Simulation summary

Compound; Case; Functional; Effective coordination number of As; Mean bond length of As [Å]
rock salt Al0.67Sc0.33N with As on 2.08% of the anion sites; cell and ions relaxed to zero stress, single Al32Sc16N47As SQS cell; r2SCAN+rVV10; 5.7; 2.360